Simulation summary

Compound  Space group  System  Method  O vacancy formation energy E_vac at the surface [eV]
K2ZnNiO4  P2/c  element: O  DFT-r2SCAN  1.01
KMn2(PO4)3  R-3c  element: O, u: Mn 0  r2SCAN+U with 0 eV on Mn  0.55
Y4NiV3O16  C222  element: O  r2SCAN+U  -0.55
MoTeO6  P321  -  r2SCAN+U  -0.75
V2WO8  P-3m1  element: O  r2SCAN+U  3.20
SrNiO3  Pnma  element: O  r2SCAN+U  1.51
Sr2NiSbO6  I4/m  element: O, face: (0 0 1)  DFT-r2SCAN  1.29
Na20CoMo9O40  I-4  element: O  r2SCAN+U  -0.17